First-principles data

WSi₂ (P6/mmm, hexagonal) by GGA-PBEsol (remark: doubtful) → average DOS within approximately ±0.2 eV of the Fermi level 0.424 states/eV per atom
B₂NP (P6̄m2, hexagonal) by DFT-LDA → volume per atom 11.7 Å³ per atom
6H-SiC (P63mc), started as P63mc by HSE06@PBE → calculated direct gap Eg,dir 4.159 eV; vs experimental value: SiC (3C, F-43m): smallest direct gap = 6.0 eV (298 K)
SrAl₂PbO₆ (R32, rhombohedral) by GGA-PBE → formation energy per atom -2.28 eV/atom
BiTaS₂Se₂ (Cm, monoclinic), uniaxial [010] strain of -3% by PBE+D3(BJ) → volume per atom 23.7 Å³ per atom
MgLu2Ga (Fm-3m) by r2SCAN+rVV10 → C44 63.93 GPa, Poisson's ratio (Voigt–Reuss–Hill average) 0.250
Ge₅Si₉ (R3m, rhombohedral), uniaxial [0001] strain of -1.5% by DFT-LDA → hole effective mass (harmonic mean over directions) 0.174 mₑ, energy relative to the unstrained structure 2.495 meV per atom, uniaxial stress (tension positive) -2.588 GPa
Sn₂AsBr (Amm2, orthorhombic) by DFT-LDA → calculated band gap 0.00 eV
TaSTe (P-6m2) by LDA (VWN) → average DOS within approximately ±0.2 eV of the Fermi level 1.108 states/eV per atom
Mg2ZnO3 (I4/mmm), +1.6% biaxial strain in the (001) plane by optB88-vdW → electron band mass 0.28 mₑ
MgSnN₂ (I4̄2d, tetragonal) by GGA-PBE → incompressibility 121 GPa
Y₃TlP₄ (Pm3̄m, cubic) by MS2 → average DOS within approximately ±0.2 eV of the Fermi level 0.190 states/eV per atom
Mn₃Ga (Pm3̄n, cubic), under uniaxial strain of +1% in the [111] direction, other dimensions fixed by GGA-PBEsol → net magnetization 0.24 μB/atom; vs experimental value: unstrained Mn3Ga (tetragonal D0_22, I4/mmm): saturation moment per atom = 0.25 μB (approximate value)
Cd2PbGeO6 (R3) by PET-OMat-S (machine-learned potential) → C44 54.06 GPa
perovskite LaWN₃ by GGA-PBEsol → volume per atom 12.7 Å³ per atom
LaYO3 (P3m1) by r²SCAN (remark: doubtful) → hole effective mass (harmonic mean over directions) 1.219 mₑ
V₆Ni₇Si₂ (Fd3̄m, cubic) by GGA-PBE → formation energy per atom -0.16 eV/atom
HfMoCN (P3m1, trigonal), -2.4% equibiaxial strain in (0001) by MACE-MPA-0 (machine-learned potential) → energy relative to the unstrained structure 20.39 meV per atom, half-trace of the in-plane stress tensor (compression negative) -12.54 GPa
Cu₂CoSnS₄ (Fmm2, orthorhombic) by SCAN → largest on-site spin moment 2.205 Bohr magnetons
SnBi₂S₆ (R3, rhombohedral), +2% biaxial (0001) strain at constant perpendicular cell length by PBE+D3(BJ) → average DOS within approximately ±0.2 eV of the Fermi level 0.500 states/eV per atom, energy relative to the unstrained structure 4.173 meV per atom, half-trace of the in-plane stress tensor (compression negative) 1.269 GPa
PbTiO₃ (Pm3̄m, cubic), in the BaTiO₃ lattice by GGA-PBE → Voigt–Reuss–Hill shear modulus 78.60 GPa, Hill Young's modulus EH 198.8 GPa, C11 225.7 GPa, C12 98.41 GPa, C44 90.50 GPa; vs experimental value: unstrained PbTiO3 (P4mm): Young's modulus = 81 GPa (298 K); unstrained PbTiO3 (cubic paraelectric, Pm-3m): C11 = 234 GPa (783 K), C44 = 62 GPa (783 K)
HfTiZr₂O₈ (I4̄2m, tetragonal), -0.75% equibiaxial strain in (110) by GGA-PBE → length of lattice vector a 5.068 Å, lattice parameter c 10.43 Å, density 6.653 g/cm^3, mean NN distance 1.989 Å, minimum distance from O to its nearest neighbors 1.854 Å, d_max from O to its first coordination shell 2.212 Å
ScTlS₂ (P6₃/mmc, hexagonal), +5.4% [0001]/[11̄00] shear strain by DFT-LDA → electron band mass 0.83 mₑ
PbO, sheet by GGA-PBE → calculated band gap 2.50 eV